monoclinic ScB<sub>3</sub>O<sub>6</sub> [C2]
functional: r2SCAN
inverse volume compressibility: 57.5 GPa

cubic thulium bismuthide [Fm-3m]
functional: r2SCAN+rVV10
ħω_p: 2.36 eV
Fermi velocity v<sub>F</sub> (rms): 7.50 ×10⁵ m/s
product of electrical resistivity ρ and carrier mean free path λ: 67.5 ×10⁻¹⁶ Ω m²

VNi [Pmma]
functional: r2SCAN
color coordinate L*: 82
color coordinate a*: -1
b* coordinate in CIELAB colour space: 1
C*: 1

trigonal Co<sub>2</sub>RhIr<sub>2</sub> [P-3m1]
functional: r2SCAN
average net Bader charge per Co atom: 0.21 e
average net Bader charge per Rh atom: 0.08 e
average net Bader charge per Ir atom: -0.25 e

hexagonal Ni<sub>3</sub>In<sub>2</sub>Sn [P6/mmm]
functional: r2SCAN
11 component of the elastic stiffness tensor in Voigt notation: 201 GPa
12 component of the elastic stiffness tensor in Voigt notation: 112 GPa
13 component of the elastic stiffness tensor in Voigt notation: 64.2 GPa
33 component of the elastic stiffness tensor in Voigt notation: 214 GPa
44 component of the elastic stiffness tensor in Voigt notation: 51.0 GPa

tetragonal Fe<sub>2</sub>RhAu [P4/mmm]
functional: r2SCAN
volume per atom: 14.0 Å3/atom

Sc2SiO5 [I41/amd]
functional: HSE06
theoretical minimum direct band gap: 4.62 eV
theoretical SOC-corrected band gap: 4.52 eV

cubic Sc<sub>3</sub>Sn [Pm-3m]
functional: r2SCAN
real part ε<sub>1</sub> of the complex permittivity for 633 nm light: 3.6
optical dielectric constant (imaginary part, 633 nm): 15

Sn4GeSe5 [I4]
functional: r2SCAN+rVV10
formation enthalpy: -0.38 eV atom⁻¹

orthorhombic ordered Rb<sub>0.25</sub>K<sub>0.5</sub>Li<sub>0.25</sub>Cl [Cmcm]
functional: HSE06
theoretical minimum direct band gap: 6.36 eV
theoretical SOC-corrected band gap: 6.34 eV

rhombohedral K<sub>2</sub>Sn<sub>2</sub>O<sub>3</sub>
functional: r2SCAN
11 component of the elastic stiffness tensor in Voigt notation: 92.4 GPa
12 component of the elastic stiffness tensor in Voigt notation: 24.7 GPa
13 component of the elastic stiffness tensor in Voigt notation: 5.9 GPa
33 component of the elastic stiffness tensor in Voigt notation: 54.0 GPa
44 component of the elastic stiffness tensor in Voigt notation: 15.3 GPa
14 component of the elastic stiffness tensor in Voigt notation: -0.1 GPa

CsNaSiH6 [P312]
functional: r2SCAN
conduction-band effective mass parallel to the ab plane: 0.48 m0
electron effective mass m<sub>e</sub>* along the c direction: 0.44 m0

tetragonal NiAu<sub>3</sub> [I4/mmm]
functional: r2SCAN
largest local spin moment inside an integration sphere: 0.55 μB

hexagonal La<sub>2</sub>YMg<sub>6</sub> [P6/mmm]
functional: r2SCAN
shear modulus G: 24.3 GPa
Young modulus: 59.6 GPa
ν: 0.23
calculated density: 3.41 g/cc
inverse volume compressibility: 35.7 GPa
universal anisotropy index A^U: 0.47

Ba5Ca [C2/m]
functional: r2SCAN
site-resolved magnetic moment (Ca): 0.06 μB

Li2USnTe4 [P2/m]
functional: r2SCAN+rVV10
energy above the hull (EAH): 47 meV atom⁻¹
crystal binding energy relative to isolated atoms: 3.70 eV atom⁻¹
calculated density: 6.25 g/cc
formation energy per atom including spin-orbit coupling: -0.852 eV atom⁻¹